Calculated properties

formula, symmetry, method, onset energy of strong light absorption (abs. coeff. 10/μm) [eV], R(589 nm) [%], RI at 589 nm, extinction coefficient κ (λ = 589 nm), RI at 193 nm, extinction coefficient κ (λ = 193 nm)
Sr2Li2STeF2, No. 99, rev-vdW-DF2, 3.689, 15.75, 2.316, 0.000, 1.899, 1.739
Sn5Ge3O8, I4mm, mBJ, 2.809, 22.98, 2.842, 0.014, 1.368, 1.486